First-principles data

Ga dangling bond (two As and one O neighbours) near the interface of Al<sub>2</sub>O<sub>3</sub> on Ga-terminated GaAs(001), 0.8 Å into the GaAs from interface 1, the upper cation-terminated (001) face of GaAs against Al2O3, total charge 0, reaction: Ga• + H2O → Ga-OH + H by r2SCAN+rVV10 (remark: one path at one site in one model; the released atom ends up bonded, not free; an end point may not be fully relaxed; the products have a lower arrangement; not checked against measurements) => activation energy for the reverse reaction, E<sub>a</sub>,r 0.34 eV
H-passivated Si(001)-2×1, except at the reaction site, with a single subsurface P atom just below that site, reaction Cl* + H* → HCl(g) (recombinative desorption) at neighbouring atoms of two dimers in one row (Si-Cl and Si-H), in-plane supercell area 2.36 nm² by HSE06-D3(BJ)//r2SCAN+rVV10 (remark: r2SCAN+rVV10 missed its lab check on barriers) => reverse activation energy from the adsorbed products 0.06 eV